First-principles data

At the DFT-r2SCAN level, Cd at the Bi position in anti-ThCr2Si2-type La2BiO2 (sublattice concentration 1/5) shows a lattice constant a of 4.113 Å, a lattice constant c of 13.85 Å, a mean distance from the doped site to its 20 nearest neighbours of 3.879 Å and a change in volume per atom of -0.937 %.

According to DFT-r2SCAN, Ge at the Cu position (site 2 of 2) in Cu3SbS4 (#31) (sublattice concentration 1/12) has a lattice constant a of 7.536 Å, a lattice constant b of 6.632 Å, a lattice constant c of 6.329 Å, a mean distance from the doped site to its 4 nearest neighbours of 2.257 Å and a change in volume per atom of 2.063 %.

According to DFT-r2SCAN, Ba3SrNb2O9 (#164) has a lattice constant a of 5.958 Å and a lattice constant c of 7.647 Å.

According to DFT-PBEsol, Lu at the In position in delafossite CuInO2 (#166) (sublattice concentration 1/7) has a lattice constant a of 3.326 Å, a lattice constant c of 17.23 Å, a mean distance from the doped site to its 6 nearest neighbours of 2.219 Å and a change in volume per atom of 0.880 %.

At the DFT-r2SCAN level, Ti substituting for Zr in Mg3ZrCu4 (R-3m) (1 in 4) shows a lattice constant a of 4.435 Å, a lattice constant c of 21.88 Å, a mean distance from the doped site to its 8 nearest neighbours of 2.618 Å and a change in volume per atom of -1.408 %.

At the DFT-r2SCAN level, Sb at the In position in Pd3In (#221) (sublattice concentration 1/8) shows a lattice constant a of 4.000 Å, a mean distance from the doped site to its 12 nearest neighbours of 2.820 Å and a change in volume per atom of 0.110 %.

According to rVV10, Pb at the Se position (site 2 of 2) in SeO2 (#26) (12.5% Pb substitution) has a lattice constant a of 5.323 Å, a lattice constant b of 4.046 Å, a lattice constant c of 8.584 Å, a mean distance from the doped site to its 3 nearest neighbours of 2.181 Å and a change in volume per atom of 4.840 %.

At the DFT-PBEsol level, HfNbCS (P-6m2) shows a lattice constant a of 3.316 Å, a lattice constant c of 11.66 Å, a density of 9.438 g/cm³, a mean distance to the nearest neighbour of 2.325 Å and a shortest distance between two atoms of 2.229 Å.

According to DFT-r2SCAN, AgBiOSe (#129) has a lattice constant a of 3.992 Å and a lattice constant c of 9.573 Å.

At the DFT-r2SCAN level, Mg7NiO8 (#123) shows a lattice constant a of 4.201 Å and a lattice constant c of 8.395 Å.

At the DFT-r2SCAN level, V6MnCo (P4/mmm) shows a lattice constant a of 4.108 Å and a lattice constant c of 5.798 Å.

According to DFT-r2SCAN, Ru substituting for Rh in Y2Ir3Rh (R-3m) (1 in 4) has a lattice constant a of 5.336 Å, a lattice constant c of 13.02 Å, a mean distance from the doped site to its 6 nearest neighbours of 2.644 Å and a change in volume per atom of 0.063 %.

At the DFT-PBEsol level, Ca3Cu4 (#148) shows a lattice constant a of 13.55 Å and a lattice constant c of 5.325 Å.

According to DFT-r2SCAN, Mn substituting for Fe (4-fold site) in CuFe4NiO8 (C2/m) (25% Mn) (remark: doubtful: two programs disagree under PBEsol) has a lattice constant a of 10.21 Å and a lattice constant c of 5.943 Å.

According to DFT-r2SCAN, BaZn2GaP (#107) has a lattice constant a of 4.532 Å and a lattice constant c of 10.19 Å.

According to DFT-r2SCAN, Br at the Se position in Ag2CdSnS2Se2 (#5) (sublattice concentration 1/8) has a lattice constant a of 13.53 Å, a lattice constant b of 5.865 Å, a lattice constant c of 5.899 Å, a mean distance from the doped site to its 4 nearest neighbours of 2.909 Å and a change in volume per atom of 1.216 %.

According to DFT-PBEsol, Co substituting for Ni in MnNiSn (F-43m) (1 in 8) has a lattice constant a of 5.779 Å, a mean distance from the doped site to its 8 nearest neighbours of 2.487 Å and a change in volume per atom of -0.240 %.

According to DFT-r2SCAN, Ga at the In position in ZrNi4In (#216) (sublattice concentration 1/4) has a lattice constant a of 6.830 Å, a mean distance from the doped site to its 16 nearest neighbours of 2.836 Å and a change in volume per atom of -1.372 %.

At the DFT-PBEsol level, Fe at the Nb position in fergusonite LuNbO4 (sublattice concentration 1/4) shows a lattice constant a of 6.773 Å, a lattice constant b of 10.73 Å, a lattice constant c of 4.954 Å, a mean distance from the doped site to its 4 nearest neighbours of 1.782 Å and a change in volume per atom of -2.130 %.

According to DFT-r2SCAN, Ti4Fe5Al (P4/mmm) has a lattice constant a of 2.924 Å, a lattice constant c of 14.54 Å, a density of 6.648 g/cm³, a mean distance to the nearest neighbour of 2.506 Å and a shortest distance between two atoms of 2.484 Å.

According to DFT-HSE06, Bi at the S position (site 1 of 2) in InPS2Se2 (#1) (sublattice concentration 1/12) has a lattice constant a of 5.944 Å, a lattice constant b of 6.006 Å, a lattice constant c of 6.287 Å, a mean distance from the doped site to its nearest neighbour of 2.642 Å and a change in volume per atom of 2.211 %.

At the r2SCAN+D3(BJ) level, In3Ga5TeSe7 (#156) shows a lattice constant a of 3.884 Å and a lattice constant c of 33.17 Å.

At the DFT-r2SCAN level, Zr at the La position in Mg6La2Si3 (#157) (sublattice concentration 1/12) shows a lattice constant a of 8.187 Å, a lattice constant c of 4.326 Å, a mean distance from the doped site to its 15 nearest neighbours of 3.399 Å and a change in volume per atom of -1.266 %.

At the DFT-PBEsol level, FrOsF6 (#148) shows a lattice constant a of 8.081 Å and a lattice constant c of 8.190 Å.

According to DFT-r2SCAN, Fe at the Rh position (site 1 of 2) in NbRh (#51) (sublattice concentration 1/12) has a lattice constant a of 13.62 Å, a lattice constant b of 2.844 Å, a lattice constant c of 4.811 Å, a mean distance from the doped site to its 12 nearest neighbours of 2.778 Å and a change in volume per atom of -0.737 %.

According to DFT-PBEsol, Hf substituting for Y (next to 12 Ir, 1 Y and 3 Zr) in Y3ZrIr8 (Cm) (1 in 9) has a lattice constant a of 9.113 Å, a lattice constant b of 5.261 Å, a lattice constant c of 9.121 Å, a mean distance from the doped site to its 16 nearest neighbours of 3.075 Å and a change in volume per atom of -0.488 %.

At the DFT-r2SCAN level, Rh at the As position in luzonite Cu3AsS4 (sublattice concentration 1/4) shows a lattice constant a of 5.249 Å, a lattice constant c of 10.44 Å, a mean distance from the doped site to its 4 nearest neighbours of 2.244 Å and a change in volume per atom of -0.731 %.

According to DFT-r2SCAN, Sb at the Se position (next to 1 Cd, 1 Mg and 2 Zn) in MgCdZn2Se4 (#8) (sublattice concentration 1/16) has a lattice constant a of 13.63 Å, a lattice constant b of 4.163 Å, a lattice constant c of 7.267 Å, a mean distance from the doped site to its 4 nearest neighbours of 2.701 Å and a change in volume per atom of 1.648 %.

According to DFT-r2SCAN, Bi at the Mn position in MnZn2WO6 (#146) (sublattice concentration 1/4) (remark: not the ground state) has a lattice constant a of 5.270 Å, a lattice constant c of 14.13 Å, a mean distance from the doped site to its 6 nearest neighbours of 2.332 Å and a change in volume per atom of 3.254 %.

According to DFT-HSE06, Pb6S5Te (#12) has a lattice constant a of 7.413 Å, a lattice constant b of 12.91 Å, a lattice constant c of 7.429 Å, a density of 7.597 g/cm³, a mean distance to the nearest neighbour of 2.956 Å and a mean distance from Te to its 6 nearest neighbours of 3.164 Å.

At the DFT-r2SCAN level, Fe2Pd5Au (#55) shows a lattice constant a of 5.482 Å, a lattice constant b of 10.96 Å and a lattice constant c of 3.925 Å.

At the DFT-r2SCAN level, In at the Al position (next to 1 Au and 3 Ge) in CaAuAl4Ge2 (#166) (sublattice concentration 1/16) shows a lattice constant a of 4.202 Å, a lattice constant c of 32.16 Å, a mean distance from the doped site to its 4 nearest neighbours of 2.692 Å and a change in volume per atom of 1.132 %.